First-principles data

Nb4TiSe8Te2 [P3m1] by v2-sregTM -> near-Fermi-level density of states (DOS, window half-width ≈ 0.4 eV) 0.543 states/eV per atom
InB₂N₃ [P6₃/m], external pressure of 2 GPa by r2SCAN+rVV10 -> m_e* 0.29 m0